Formula; Space group; System; Method; Work function [eV]
Co3Ge3Si4; Im-3m, #229; (1 1 1) surface, NSP calculation; DFT (r2SCAN); 4.5
CdAu2Cs2; Immm, #71; (0 1 0) surface; r²SCAN+rVV10; 2.5
OsRuReB6; P-3m1, #164; (10-10) surface; DFT (r2SCAN); 5.0
Y4ZrIr2; C2/c; (110) surface; DFT (r2SCAN); 3.0
PdPtSi; P-62m; (30-32) surface; DFT (r2SCAN); 4.9
Hg3CrMo2B6P12; P-62m, #189; (0001) surface, NSP calculation; DFT (r2SCAN); 4.7
Ir5Fe; Cmmm, #65; (1 5 1) surface; DFT (r2SCAN); 5.2
RhLaC; P42/mmc, #131; (1 1 3) surface; DFT (r2SCAN); 2.7
Mn3Al4Ge2; Fdd2; (010) surface; DFT (r2SCAN); 4.2
Li2InAl; R-3m; (01-12) surface; DFT (r2SCAN); 3.2
Bi4Sc3ThLa2Sb2; C2/m, #12; (1 0 -1) surface; DFT (r2SCAN); 3.7
CuSb2; Fm-3m, #225; (1 0 0) surface; r²SCAN+rVV10; 4.3
YB2C2; I4/mcm; (001) surface; DFT (r2SCAN); 3.3
InPt3Ca2; R-3m, #166; (0001) surface; DFT-PBEsol; 3.2
ScCuGa4; I4/mmm; (116) surface; DFT-PBEsol; 4.3
Al6Ga2Sc3Ge; C2/m, #12; (2 2 -1) surface; DFT (r2SCAN); 4.3
Cd4NaO4; I4/m, #87; (3 1 0) surface; DFT-PBEsol; 3.4
Pt3ZnO4; P-43n, #218; (1 1 0) surface; DFT (r2SCAN); 5.7
NiSmBC; P4/nmm, #129; (0 0 1) surface, NSP calculation; DFT (r2SCAN); 2.7
In2Te; P4/nmm, #129; (1 0 0) surface; r²SCAN+rVV10; 4.3
Bi2Sb; Imma, #74; (0 3 1) surface; r²SCAN+rVV10; 4.3
C15 Bi2K; -; (1 1 0) surface; DFT (r2SCAN); 3.4
HfZrCu; Fmmm; (210) surface; DFT (r2SCAN); 3.8
NH4WO3; P-4m2, #115; (1 1 0) surface; DFT (r2SCAN); 2.2
Cs2Au3; Immm; (013) surface; r²SCAN+rVV10; 1.9
AuTaHf; P4/nmm, #129; (0 0 1) surface; DFT (r2SCAN); 4.7
IrV6Si; P-4m2, #115; (1 1 4) surface; DFT (r2SCAN); 4.2
SnRhRu3Sc3; R-3m, #166; (10-10) surface; DFT (r2SCAN); 4.0
NiScHo; Pnma, #62; (0 1 0) surface, NSP calculation; DFT (r2SCAN); 3.2
Al4Os8Ge3Si6; C2/c, #15; (1 0 -1) surface; DFT (r2SCAN); 4.5
Ta2W3Si10; C2/m; (110) surface; DFT (r2SCAN); 4.0
Au2In3; P-3m1; (01-11) surface; DFT (r2SCAN); 4.2